AlB2-type VB2 (P6/mmm), (10-11) surface, 3.9 Å film; HSE06; electron work function 4.9 eV; vs observed: VB2 (P6/mmm): work function = 3.98 eV (extrapolated to 0 K from linear high-temperature dependence)
Pd₃Ge (I4/mcm), lithium dopant on a palladium site (13-fold site), 1 out of 24; r²SCAN; energy of substitution -0.4 eV
La6SbBiAs4 (C2); PBEsol; cell volume per atom 30 Å³ per atom
D022 TiAl₃, magnesium dopant on a titanium site, 20% Mg-doped; PBEsol; N(E) within ~0.4 eV of E_F 0.401 states/eV per atom
La₃MnAlS₇ (P6₃), lutetium dopant on a lanthanum site, 1 out of 6; PBEsol (remark: not the ground state); energy of substitution 0.8 eV
PdSeS (P3m1); rev-vdW-DF2; N(E) within ~0.4 eV of E_F 0.380 states/eV per atom
TaSi₂ (P3₂12), lutetium dopant on a tantalum site, 1 out of 9; mBEEF; N(E) within ~0.4 eV of E_F 0.259 states/eV per atom
Ba₂Si(010) slab (Pnma), 7.9 Å slab; HSE06 (remark: doubtful); calculated energy band gap 0.3 eV
Zr₂Ti₂CrN₅(110) slab (I4/mmm), 4.4 Å slab; PBEsol (remark: doubtful: the cell isn't fully relaxed); calculated energy band gap 0.0 eV
Pt₂Se₃Te (P2₁/m), nanosheet, 1-layer slab; rVV10; CBM depth below vacuum 5.0 eV
YB₂C(010) slab (Pbam), 3.4 Å slab; PBEsol; electron work function 2.8 eV
Cd₂SSe (I-42d); LDA; formation energy -0.6 eV/atom
Mg2Cd3S5 (R-3m), Al substituting for Cd (site 2 of 2), 1 in 9; r²SCAN (remark: doubtful); energy of substitution 0.1 eV
SrCuGe(110) slab (I4₁md), 12.1 Å slab; LDA; electron work function 3.6 eV
ZrPdSn(010) slab (Pnma), 9.0 Å slab; HSE12s; electron work function 4.4 eV
Ba₂SrSnO (P4/mmm); r²SCAN (remark: doubtful: the cell and its end members may not have kept one structure); mixing energy relative to Ba₃SnO and Sr₃SnO in the Pm-3m structure 22.87 meV/atom
K₂CuP (Cmcm), neutral copper-site vacancy, vs. pure elements, 32 atoms/cell; PBEsol (remark: doubtful); energy of formation 1.3 eV
YNi4Cu8 (C2/m), neutral H interstitial, 26-atom cell; PBEsol; N(E) within ~0.4 eV of E_F 0.576 states/eV per atom
SrCu2Se2 (P-3m1), (11-20) surface, 10.3 Å film; WC (remark: doubtful: it includes the strain energy of another functional's geometry); E_surf 0.4 J/m2
Y₃Si(010) slab (Pnma), 4.5 Å slab; HSE06; electron work function 3.0 eV
Cs₂TeCl₄Br₂ (I4/mmm); r²SCAN+D4; hole effective mass m_h* harmonically averaged over directions 1.420 m_e
Co2FeAl (Fm-3m), In substituting for Fe, 1 in 8; r²SCAN; energy of substitution 1.9 eV
ScSeS(100) slab (P-1), 3.7 Å slab; HSE12; CBM depth below vacuum 4.1 eV
Mg2Sc2Co (I4/mmm), (110) surface, 8.8 Å film; HSE06; electron work function 3.5 eV